| Crystal | Space group | System | Method | Result |
|---|---|---|---|---|
| GaInS2 | P4/mmm, No. 123 | - | PET-OMAD-S (machine-learned potential) | lowest ω_opt(Γ) (< 0 if imaginary) 62.09 1/cm |
| Ga5Al3S8 | P3m1 | - | PET-MAD-S 1.6+D3(BJ) (machine-learned potential) | lowest ω_opt(Γ) (< 0 if imaginary) 15.76 1/cm |
| VW3 | Cmmm | +2.4% biaxial strain in the (010) plane, other dimensions held | PET-OMAD-S (machine-learned potential) | lowest ω_opt(Γ) (< 0 if imaginary) 84.35 1/cm |
| CdMg3O4 | Pm-3m, No. 221 | (001) in-plane biaxial strain of +1% | DFT-PBEsol | lowest ω_opt(Γ) (< 0 if imaginary) 135.2 1/cm; ⟨ε_∞⟩ 3.981; directionally averaged long-wavelength refractive index 1.995; Δn (n_e − n_o) -0.007 |